DFT results

WCo4Pt intermetallic (space group F-43m, #216) by r2SCAN => D(E) averaged from about 0.2 eV below to about 0.2 eV above E_F 1.176 states/eV per atom, near-E_F spin polarization -58.23 %, highest spin magnetic moment among all atomic sites 1.825 μB
titanium molybdenum nitride (TiMoN2) (space group P63/mmc, #194) by r2SCAN => cell length a 2.862 Å, cell parameter along the c axis 11.11 Å, calculated density 7.239 g/cm³, mean nearest-neighbour distance 2.156 Å, minimum first-shell coordination distance d_min of N 2.152 Å, longest N–X distance (X = first-shell neighbor) 2.165 Å
OsRhPtNi intermetallic (space group Pmmm, #47), biaxial ε_∥ = +3.6%, (010) plane by r2SCAN => longest Ni–X distance (X = first-shell neighbor) 2.767 Å, perpendicular strain ε_⊥ along the (010) normal -3.433 %
Ta2MoS4Se2 (space group P-6m2, #187), biaxial ε_∥ = +1.5%, (0001) plane by r2SCAN+rVV10 => spectral reflectance at 589 nm 30.74 %, refractive index at 589 nm 3.419, optical constant k at λ = 589 nm 0.468, refractive index at 193 nm 1.851, optical constant k at λ = 193 nm 1.953